DFT results

r2SCAN predicts that MoMn2GeN (P4/mbm) has a Fermi-level density of states of 0.50 per eV per atom. r2SCAN gives Ca2Pt4AgSi3 (P-4m2, No. 115) a Fermi-level density of states of 0.50 per eV per atom. r2SCAN predicts that CaPd3Al5 (Cmcm, No. 63) has a Fermi-level density of states of 0.33 per eV per atom. r2SCAN predicts that La3Ir2 (R-3) has a Fermi-level density of states of 0.80 per eV per atom.